Simulation summary

OH-terminated α-cristobalite SiO2(101) with 4.9 single Si-OH groups per nm², band of the antisymmetric deformation of CH3 bonded to Si (6 modes per cell) at the reacting site before the step O-SiMe3* + ZrCl4 → O-ZrCl3* + SiMe3Cl (earlier: SiMe3(NMe2) binds at O-H and loses NMe2 as HNMe2), A_cell = 1.6 nm² by PBEsol (remark: not checked against measurements) -> infrared intensity I⊥ (per cell, field perpendicular to the surface plane) 11 km/mol
[Hf(C5H7O2)(OH)(H2O)4]²⁺(aq) + C5H8O2(aq) ⇌ [Hf(C5H7O2)2(H2O)4]²⁺(aq) + H2O, ligand, in any protonation state: acetylacetonate by PBE0-D3(BJ)/SMD//B3LYP-D4 with no outer waters (remark: not checked against measurements, and ωB97M-V/SMD's mean absolute error on binding constants is 9.3 log units) -> log K at 25 °C 6.2
hydrogen-passivated Si(100)-2×1 surface with a single H on every dimer atom, Mn atom (in C5H5Mn; bonded to 5 C, and to Si of the surface) of the adsorbed product of the step Si-H* + MnCp2 → Si-Mn(C5H5)* + CpH, surface coverage 0.85 nm⁻² by r2SCAN ΔSCF on r2SCAN+rVV10 geometries (remark: not checked against measurements; the product may have lower forms; less sure, as electrons probably drifted into a level that the hole pulls down; about the mean of a spin-split line; less sure for a transition metal in a compound) -> core-level Mn 2p3/2 binding-energy shift (relative to Mn bonded to 8 C in gaseous Mn(MeCp)(CO)3) -0.64 eV, final-state (screening) part of the Mn 2p3/2 shift (relative to Mn bonded to 8 C in gaseous Mn(MeCp)(CO)3) -0.90 eV
HfZrO4 in Pc, Sb on Hf's site, net spin 1 μB at charge 0 and 0 μB at charge -1 by r2SCAN (remark: one charge is never the lowest (negative U); the host also self-traps holes; such values missed their lab check) -> emission FWHM at 0 K for hole capture in charge state -1 0.52 eV
A-La2O3, substitutional Cu on the La site, charge +1, spin 1/2, about C1 symmetry, nucleus: O with 4 La at 2.37 to 2.45 Å, 2.92 Å from the atom with the most spin by HSE06 (remark: a lower, rearranged state exists) -> smallest-magnitude principal value of the ¹⁷O hyperfine tensor 1.49 MHz, oxygen-17 hyperfine interaction tensor eigenvalue with the middle absolute value 1.55 MHz, oxygen-17 hyperfine interaction tensor eigenvalue farthest from zero -13.8 MHz, core-polarisation term of the isotropic ¹⁷O HFCC 4.20 MHz
bimolecular gas-phase abstraction step Cl + Hf(CH3O)4 → Hf(CH3O)3(HCHO) + HCl by ωB97M-V//ωB97X-D3(BJ) (remark: this method missed its lab check on transition metals' reaction enthalpies) -> molar reaction enthalpy ΔrH at T = 298 K -39.0 kJ/mol, reaction free energy ΔG at 100 °C and 1 bar -61.3 kJ/mol, reaction free energy ΔG at 200 °C and 1 bar -67.7 kJ/mol, reaction free energy ΔG at 300 °C and 1 bar -74.3 kJ/mol, reaction free energy ΔG at 400 °C and 1 bar -81.0 kJ/mol
cubic Zn4SeS3 in #215, substitutional Gd on the Zn site, ordered alloy by HSE06 + a hydrogenic model with r2SCAN's band mass (remark: the host's gap may be too narrow; this method missed its lab check; 4f levels left out) -> (+1/0) level relative to the valence band maximum 3.00 eV, (+1/0) level's depth below the conduction band minimum 0.03 eV
aqueous Zn(OH)(H2O)2-SeH, before any attack on the bond shown by the dash by B3LYP-D4/C-PCM -> d(Zn–Se) for the bond to the leaving group 2.398 Å